When the reaction ZrCp(NMe2)3 → Zr(C5H5)(NMe2)2* + NMe2* (ZrCp(NMe2)3 = (cyclopentadienyl)tris(dimethylamido)zirconium) at a full inhibitor layer of butanethiol (bound by BuSH → C4H9S* + ½ H2; 5.6 per nm²) on TiN (100), bare (1.78 nm² cell, gas at 10 Pa) is calculated with transition-state theory on rev-vdW-DF2//r²SCAN+rVV10 (remark: not checked against measurements; a surface atom is drawn up, over an unknown barrier; from a constrained structure, not a true saddle; its electronic state is in doubt; the inhibitors move aside, over an unknown barrier; the reference layer relaxed to a lower form; with estimated vibrations), the Arrhenius activation energy of the reaction from the adsorbed state at 250 °C is 6.45 eV, the log10 of the rate constant from the adsorbed state in s⁻¹ at 250 °C is -54.1 and the log10 of the reaction probability at 250 °C is -69.5. When tricarbonyl(trimethylenemethane)ruthenium adsorbed on a full inhibitor layer of butanethiol (bound by BuSH → C4H9S* + ½ H2; 6.1 per nm²), less one molecule per cell, on W (110), bare (1.48 nm² cell) is calculated with rev-vdW-DF2//r²SCAN+rVV10 (remark: not checked against measurements; the reference layer relaxed to a lower form), the non-dissociative adsorption energy (negative if bound) is -0.47 eV. We ran transition-state theory on rev-vdW-DF2//r²SCAN+rVV10 on MoO2Cl2 adsorbed on a full inhibitor layer of (dimethylamino)trimethylsilane (bound by SiMe3(NMe2) + H* → SiC3H9* + C2H7N; 2.8 per nm²) on hydroxylated (0001) surface of wurtzite ZnO with 5.6 bridging OH groups per nm² (1.44 nm² cell, gas at 10 Pa) (remark: not checked against measurements; the polar slab has an unscreened field; with estimated vibrations) and found that its lg θeq for molecular adsorption at 400 °C, with no reactions considered is -11.5. We ran transition-state theory on optB88-vdW//r²SCAN+rVV10 on the reaction [C8H17O3P]H* + RuO4 → [C8H17O3P]ORuO2(OH)* at a full inhibitor layer of octylphosphonic acid (bound by OctPO3H2 → PC8H18O3* + ½ H2; 5.7 per nm²) on Ru (0001), bare (1.57 nm² cell, gas at 10 Pa) (remark: not checked against measurements; with estimated vibrations) and found that its log10 of net reaction events per site per second at 150 °C, disregarding competing reactions is -6.6, its log10 of net reaction events per site per second at 250 °C, disregarding competing reactions is -5.4 and its log10 of net reaction events per site per second at 350 °C, disregarding competing reactions is -4.7. We ran transition-state theory on HSE06-D3(BJ)//r²SCAN+rVV10 on MoCl5 adsorbed on hydroxylated hexagonal La2O3(0001) slab with a surface OH concentration of 10.0 nm⁻² (1.20 nm² cell) (remark: not checked against measurements; includes a rearrangement of the surface; the slab has a lower form; the surface has many forms, and lower ones may exist) and found that its Arrhenius activation energy of molecular desorption at 250 °C is 4.74 eV, its 150 °C rate constant for desorption as the intact molecule, as log10(k/s⁻¹) is -37.6, its 250 °C rate constant for desorption as the intact molecule, as log10(k/s⁻¹) is -26.8, its 350 °C rate constant for desorption as the intact molecule, as log10(k/s⁻¹) is -19.4 and its 450 °C rate constant for desorption as the intact molecule, as log10(k/s⁻¹) is -14.2. We ran transition-state theory on r²SCAN+rVV10 on the reaction O-H* + SiH2Cl2 → O-SiH2Cl* + HCl on non-crystalline Al2O3 with 7.2 surface OH groups per square nanometer (1.11 nm² cell, gas at 10 Pa) (remark: this method missed its lab check on sticking probabilities; a lower path may exist; an adduct forms first, over the path's highest saddle; one patch of a glass that a learned potential made; other bonds change too; the saddle covers only part of the step; the slab has a lower form) and found that its log10 of the reaction probability at 250 °C is -1.6. When HfCl4 adsorbed on a full inhibitor layer of aniline (bound by aniline → C6H6N* + H*; 3.6 per nm²) on bare CoSi2(111), ending in a Si-Co-Si trilayer (1.10 nm² cell) is calculated with optB88-vdW//r²SCAN+rVV10 (remark: not checked against measurements), the non-dissociative adsorption energy (negative if bound) is -0.74 eV. We ran transition-state theory on optB88-vdW//r²SCAN+rVV10 on the reaction HfCp(OMe)3 → Hf(OMe)3* + C5H5* (HfCp(OMe)3 = (cyclopentadienyl)trimethoxohafnium) at a full inhibitor layer of aniline (bound by aniline → C6H6N* + ½ H2; 5.4 per nm²), less one molecule per cell, on Cu (111), bare (1.48 nm² cell, gas at 10 Pa) (remark: not checked against measurements; from a constrained structure, not a true saddle; the product can fall back, so it assumes a further step that takes 1 s; the top may be a constrained point on the way into the layer; with estimated vibrations) and found that its log10 of net reaction events per site per second at 150 °C, disregarding competing reactions is -20.3, its log10 of net reaction events per site per second at 250 °C, disregarding competing reactions is -19.0 and its log10 of net reaction events per site per second at 350 °C, disregarding competing reactions is -18.1. When the reaction MoO2Cl2 → MoO2Cl* + Cl* at a full inhibitor layer of butylphosphonic acid (bound by BuPO3H2 → PC4H10O3* + H*; 3.8 per nm²), less one molecule per cell, on bare C54-TiSi2(001) (1.57 nm² cell, gas at 10 Pa) is calculated with transition-state theory on optB88-vdW//r²SCAN+rVV10 (remark: not checked against measurements; from a constrained structure, not a true saddle; no saddle was found; the slab has a lower form; with estimated vibrations), the log10 of net reaction events per site per second at 250 °C, disregarding competing reactions is 4.2, the log10 of net reaction events per site per second at 400 °C, disregarding competing reactions is 4.2 and the log10 of net reaction events per site per second at 550 °C, disregarding competing reactions is 4.1. When H2 adsorbed on β-Si3N4(0001) with 6.0 OH and 6.0 NH per nm², carrying the product of O-H* + Ru(dmpd)2 → O-Ru(dmpd)* + Hdmpd (1.50 nm² cell) is calculated with optB88-vdW//r²SCAN+rVV10 (remark: not checked against measurements; the precursor's own reaction is doubtful; the slab has a lower form), the non-dissociative adsorption energy (negative if bound) is -0.18 eV. When the reaction O-H* + MoCl5 → O-MoCl4* + HCl on a-Si2N2O with NH2, OH and NH surface densities of 1.7, 3.4 and 3.4 nm⁻² (1.18 nm² cell, gas at 10 Pa) is calculated with transition-state theory on r²SCAN+rVV10 (remark: this method missed its lab check on sticking probabilities; includes a surface proton's move; its edge-sharing tetrahedra may be unusually reactive; one patch of a glass that a learned potential made; the products lie above the transition state; the saddle may be that of another motion; the slab has a lower form), the Arrhenius activation energy of the reaction from the adsorbed state at 250 °C is 0.55 eV, the log10 of the prefactor of the reaction from the adsorbed state in s⁻¹ at 250 °C is 14.2 and the log10 of the rate constant from the adsorbed state in s⁻¹ at 250 °C is 8.9. When the reaction GaCl3 → GaCl2* + Cl* at a full inhibitor layer of aniline (bound by aniline + OH* → C6H6N* + H2O; 4.2 per nm²) on amorphous HfO2 with 6.7 OH per nm² (1.19 nm² cell) is calculated with rev-vdW-DF2//r²SCAN+rVV10 (remark: not checked against measurements; from a constrained structure, not a true saddle; one patch of a glass that a learned potential made; the constraint may raise the top), the ETS − E(separated reactants) is 0.26 eV, the activation energy from the adsorbed state is 1.22 eV and the ΔETS, inhibited minus uninhibited surface, each at its best site is 1.62 eV. When the reaction Ge-H* + Hf(NEtMe)4 → Ge-Hf(NEtMe)3* + HNEtMe (Hf(NEtMe)4 = tetrakis(ethylmethylamido)hafnium) on H-terminated Si0.5Ge0.5(100)-(2×1) (one H per dimer atom) (1.22 nm² cell) is calculated with r²SCAN+rVV10 (remark: this method missed its lab check on barriers; crowded by its periodic images; one random arrangement of the alloy), the activation energy from the adsorbed state is 0.32 eV and the ETS − E(separated reactants) is -0.52 eV. When H2 adsorbed on a full inhibitor layer of methanesulfonic acid (bound by MeSO3H → CH3SO3* + ½ H2; 5.9 per nm²) on Mo (110), bare (1.54 nm² cell, gas at 10 Pa) is calculated with transition-state theory on r²SCAN+rVV10 (remark: this method missed its lab check on layers' densities and losses), the lg θeq for molecular adsorption at 250 °C, with no reactions considered is -8.0. We ran r²SCAN+rVV10 on the reaction [C6H5N]H* + Ru(EtCp)2 → [C6H5N]Ru(EtCp)* + EtCpH (Ru(EtCp)2 = bis(ethylcyclopentadienyl)ruthenium) at a full inhibitor layer of aniline (bound by aniline → C6H6N* + ½ H2; 3.0 per nm²) on Rh (111), bare (0.99 nm² cell) (remark: r2SCAN+rVV10's magnetism here may be an artefact) and found that its TS bond length of the reacting H–C pair is 1.22 Å, its TS bond length of the reacting Ru–N pair is 2.02 Å, its TS bond length of the reacting N–H pair is 1.53 Å, its minimum reacting Ru-C separation at the transition state among 5 is 2.18 Å and its d(Ru–C)_TS, longest of 5 reacting pairs is 3.01 Å. When the reaction RuCpEt(CO)2 → C9H9O2Ru* + H* (by C-H scission; RuCpEt(CO)2 = dicarbonyl(cyclopentadienyl)(ethyl)ruthenium) on wurtzite CoO(0001) with 5.7 bridging OH per nm² (a model of native cobalt oxide) (1.40 nm² cell) is calculated with r²SCAN+rVV10, the product-state length of the newly formed H–O bond is 0.97 Å and the product-state length of the newly formed C–Co bond is 2.01 Å. When bis(ethylcyclopentadienyl)ruthenium adsorbed on a full inhibitor layer of octylphosphonic acid (bound by OctPO3H2 + OH* → PC8H18O3* + H2O; 4.1 per nm²) on non-crystalline SiO2 with 4.1 surface OH groups per square nanometer (1.45 nm² cell, gas at 10 Pa) is calculated with transition-state theory on r²SCAN+rVV10 (remark: not checked against measurements; one patch of a glass that a learned potential made; the slab has a lower form; with estimated vibrations), the lg θeq for molecular adsorption at 250 °C, with no reactions considered is -9.2. When the reaction MoCl5 → MoCl4* + Cl* at a full inhibitor layer of (dimethylamino)trimethylsilane (bound by SiMe3(NMe2) → SiC5H14N* + ½ H2; 1.9 per nm²), less one molecule per cell, on bare cubic TaN(100), distorted (1.54 nm² cell, gas at 10 Pa) is calculated with transition-state theory on rev-vdW-DF2//r²SCAN+rVV10 (remark: not checked against measurements; its electronic state is in doubt; the ideal slab's distortion is peculiar to this cell; with estimated vibrations), the Arrhenius activation energy of the reaction from the adsorbed state at 400 °C is 0.81 eV, the log10 of the rate constant from the adsorbed state in s⁻¹ at 400 °C is 7.2, the log10 of the reverse rate constant in s⁻¹ at 400 °C is 6.6 and the log10 of the site-normalized forward reaction rate in s⁻¹ at 400 °C, treating the reaction as irreversible is 4.1. When MoOCl4 adsorbed on TiC (100), bare (1.21 nm² cell) is calculated with RPBE//r²SCAN+rVV10 (remark: not checked against measurements), the non-dissociative adsorption energy (negative if bound) is -1.63 eV. When the reaction O-H* + Mo(PhEt)2 → O-Mo(PhEt)(PhEt·H)* (Mo(PhEt)2 = bis(ethylbenzene)molybdenum) on W native oxide, modeled as a-WO3 with 4.1 OH/nm² (1.46 nm² cell, gas at 10 Pa) is calculated with transition-state theory on HSE06-D3(BJ)//r²SCAN+rVV10 (remark: r2SCAN+rVV10 missed its lab check on sticking probabilities; a lower path may exist; a spin crossing wasn't calculated; an electron probably moves on adsorption; its electronic state is in doubt; one patch of a glass that a learned potential made; the adsorbed molecule is an ion; the path was followed in a higher electronic state; with estimated vibrations), the log10 of the rate constant from the adsorbed state in s⁻¹ at 250 °C is 3.1. We ran transition-state theory on optB88-vdW//r²SCAN+rVV10 on the reaction Ru(acac)(CO)2* + H2 → RuH(CO)2* + Hacac on hydroxylated monoclinic ZrO2(-111), with 4.5 bridging OH per nm², carrying the product of Ru(acac)2(CO)2 → Ru(acac)(CO)2* + acac* (1.33 nm² cell, gas at 10 Pa) (remark: not checked against measurements; a higher saddle may lie on the way; the precursor's own reaction is doubtful) and found that its Arrhenius activation energy of the reaction from the adsorbed state at 250 °C is 1.39 eV, its log10 of the rate constant from the adsorbed state in s⁻¹ at 250 °C is -3.1, its log10 of the reverse rate constant in s⁻¹ at 250 °C is 12.8 and its log10 of the reaction probability at 250 °C is -15.5. When the initial uptake of MoO2Cl2 with no inhibitor on bare WC(0001), ending in W versus amorphous HfO2 with 6.7 OH per nm² (precursor at 10 Pa) is calculated with transition-state theory on optB88-vdW//r²SCAN+rVV10 (no better than guessing on published processes) (remark: r2SCAN+rVV10 missed its lab check on sticking probabilities; first steps on ideal surfaces, not a film's selectivity; one patch of a glass that a learned potential made; this approach missed its lab check on selectivity; uptake on WC(0001) may be too high), the log10 of the uptake rate on WC(0001) over that on HfO2 at 250 °C is 0.0, the log10 of the uptake rate on WC(0001) over that on HfO2 at 400 °C is 0.0 and the log10 of the uptake rate on WC(0001) over that on HfO2 at 550 °C is 0.1. We ran transition-state theory on r²SCAN+rVV10 on the reaction Ru(EtCp)* + H2 → RuH(EtCp)* + H* (with that H on an atom that held the fragment) on amorphous MoO3 with 4.1 OH per nm² (a model of molybdenum's native oxide), carrying the product of O-H* + Ru(EtCp)(dmpd) → O-Ru(EtCp)* + Hdmpd (1.46 nm² cell, gas at 10 Pa) (remark: not checked against measurements; from a constrained structure, not a true saddle; one patch of a glass that a learned potential made; the precursor's own reaction is doubtful; with estimated vibrations) and found that its Arrhenius activation energy of the reaction from the adsorbed state at 250 °C is 0.78 eV, its log10 of the prefactor of the reaction from the adsorbed state in s⁻¹ at 250 °C is 10.8, its log10 of the rate constant from the adsorbed state in s⁻¹ at 250 °C is 3.3, its log10 of the reverse rate constant in s⁻¹ at 250 °C is 4.1 and its log10 of the site-normalized forward reaction rate in s⁻¹ at 250 °C, treating the reaction as irreversible is -4.1. When the initial uptake of MoF6 with no inhibitor on bare WC(0001), ending in W versus amorphous Si3N4 with 4.3 NH2 and 4.3 NH per nm² (precursor at 10 Pa) is calculated with transition-state theory on rev-vdW-DF2//r²SCAN+rVV10 (no better than guessing on published processes) (remark: this method missed its lab check on sticking probabilities; first steps on ideal surfaces, not a film's selectivity; one patch of a glass that a learned potential made; the slab has a lower form; this approach missed its lab check on selectivity; uptake on WC(0001) may be too high), the log10 of the uptake rate on WC(0001) over that on Si3N4 at 250 °C is 2.2, the log10 of the uptake rate on WC(0001) over that on Si3N4 at 400 °C is 2.9 and the log10 of the uptake rate on WC(0001) over that on Si3N4 at 550 °C is 3.3.